LDA run on cubic CaHg3F8 (space group No. 221) (remark: doubtful: it includes the strain energy of another functional's geometry) finished: energy of mixing from CaF2 and HgF2 in the Fm-3m structure = 1.628 meV/atom
PET-OMAD-S (machine-learned potential) run on rhombohedral AuZn2Ga (space group No. 160) finished: lowest optical phonon at the zone centre (negative if imaginary) = 79.12 cm⁻¹